Computed values

Q: What does RPBE on rescaled r²SCAN geometries give for one argon atom captured by a single vacancy in Pt (platinum) (Fm-3m) (Ar with 12 Pt in its coordination shell, energy to create the vacancy included, uptake from Ar gas) (remark: not checked against measurements; run without spin, though r2SCAN would give the crystal moments)?
A: The heat of solution without zero-point correction is 5.96 eV and the solution energy including r2SCAN zero-point energy is 6.00 eV.

Task: estimate the hybrid DFT (HSE06) result for an adatom of Cl on free-standing monolayer WS2 (2H) under 2% biaxial tension (remark: not checked against measurements).
Answer: E^f[D^0] with Cl2(g) as the reservoir 0.79 eV

Q: What does hybrid DFT (HSE06) give for O interstitial near the amorphous Al2O3/amorphous InGaZnO4 interface (interface 2, 0.5 Å into a-InGaZnO4, charge +2: bonded to 1 O + 1 Zn, charge -2: bonded to 1 Al + 2 In + 1 Zn) (remark: one site in one model; includes a wider rearrangement of the stack; not converged with the cell's size; its depth differs with its charge; this method missed its lab check; includes rebonding)?
A: The configuration-coordinate difference ΔQ between the +1 and -2 charge states is 25.7 amu^½ Å.

Task: estimate the DFT (r2SCAN) result for an In atom (bonded to 6 O; to 5 O without the defect; 2.69 Å from the defect) at interstitial H (charge -1; as a hydroxyl; nearest metals Zn at 2.5 Å, In at 2.5 Å, In at 2.7 Å, In at 2.8 Å and In at 3.0 Å) in amorphous indium gallium zinc oxide with an atomic ratio of In:Ga:Zn = 4:1:1 (remark: not checked against measurements; a learned potential made the glass; metals trap two of the electrons, and in HSE06 such forms are almost never as stable as charge +1; includes a lasting rearrangement of the glass; without the cell's charged background, about 0.2 eV higher per unit of positive charge; with the core hole its sign may differ).
Answer: initial-state In 1s binding energy relative to the average for indium in the defect-free film -0.17 eV and initial-state In 1s core-level binding energy shift relative to the same atom in the defect-free structure -0.22 eV

Task: estimate the r²SCAN+rVV10 result for perovskite SrZrO3 with 1 Sc for Zr and 1 F for O in 8 formula units (lowest arrangement found, stress-free, space group P1, pseudocubic axes a ≤ b ≤ c) (remark: not checked against measurements; includes local shifts around the defects).
Answer: mean polar off-centring of zirconium along the a axis 0.002 angstrom, mean polar displacement Δ_Zr along b 0.005 angstrom and mean Zr polar displacement along the c axis 0.022 angstrom

Task: estimate the rev-vdW-DF2 result for the reaction Sc(Me-amd)Cp2* → ScCp2* + Me-amd* on Al/Sc-terminated Al3Sc(111) precovered with 10.3 Sc per nm² (2.03 nm² cell, Me-amd: N,N'-dimethylacetamidinate) (remark: this method missed its lab check on clean surfaces' barriers; the program warned about an electronic state; an adsorbate's ring lies on the surface, and has nearly left its metal; an adsorbed state may be short-lived; it may split as it lands; the barrier may be far too high, as the path may not begin at the reactant's lowest pose).
Answer: intrinsic activation energy of the surface step, from the adsorbed reactant 1.12 eV

Task: estimate the DFT (r2SCAN) result for a Ga atom (with a share of the trapped electrons; neighbours O at 1.91, 1.92 and 1.93 Å; nearest metal Ga at 2.47 Å; 2.02 Å from the defect) at an O vacancy (charge 0; the missing O was bonded to 2 Ga and 1 Zn; nearest metals Ga at 0.9 Å, Ga at 2.0 Å, Zn at 2.2 Å, Zn at 2.9 Å and Ga at 3.2 Å) in amorphous indium gallium zinc oxide with an atomic ratio of In:Ga:Zn = 2:3:1 (remark: not checked against measurements; a learned potential made the glass; includes a lasting rearrangement of the glass; with the core hole its sign may differ).
Answer: initial-state Ga 1s binding energy relative to the average for gallium in the defect-free film 0.20 eV and initial-state Ga 1s core-level binding energy shift relative to the same atom in the defect-free structure -0.03 eV

Task: estimate the DD-RSH-CAM result for an Y atom occupying a Zn lattice site (Y_Zn) in MgZnSe2 (P-4m2) (ordered phase of the alloy) (remark: a further charge may be stable; this method missed its lab check).
Answer: minimum stable charge state -1 e

Q: What does RPBE//r²SCAN+rVV10 give for the etch step (*Si)SiF3 → *SiF + SiF2(g) (SiF2 leaving; once the site has reacted with 2 HF) on Si(110) surface with each topmost Si atom bonded to one H atom (simulation cell of 1.25 nm²) (remark: not checked against measurements; may include the relief of strain in an etched pit)?
A: The reaction energy, products adsorbed (before desorption) is -0.18 eV.

Q: What does CCSD(T)//ωB97X-D3(BJ) give for the gas-phase dissociative ionization e⁻ + MoO2(OiPr) → MoO2 + OiPr⁺ (rearranged) + 2 e⁻ (remark: not checked against measurements; some of this molecule's thresholds have a large triples correction)?
A: The thermodynamic threshold energy at 0 K is 10.37 eV.

Task: estimate the RPBE result for Al diffusion along the Σ3 (112)[1-10] symmetric tilt grain boundary in fcc Ir (remark: the same calculation in r2SCAN missed its lab check; may depend on the cell's width).
Answer: minimum activation energy over directions, referenced to bulk diffusion -1.17 eV and segregation-corrected activation energy difference, Qgb + E_seg − Q_bulk (easiest direction) -1.26 eV

Q: What does hybrid DFT (HSE06) give for interstitial W in trigonal Te (P3121) (remark: an unsure finite-size correction; a lower state may be missing; this method missed its lab check on levels)?
A: The zero-phonon line energy E_ZPL for capture of a hole by the defect with charge 0 is 0.36 eV, the Franck–Condon shift for hole capture at charge 0 is 0.11 eV, the average phonon energy ⟨ħω⟩ for hole trapping at a defect of charge 0 is 13 meV, the lower-bound estimate of the Huang–Rhys parameter S for hole trapping in charge state 0 is 8.5, the ΔEb (classical, nonradiative hole capture, q = 0) is 0.14 eV and the PL peak position for radiative hole capture by the 0 charge state is 0.25 eV.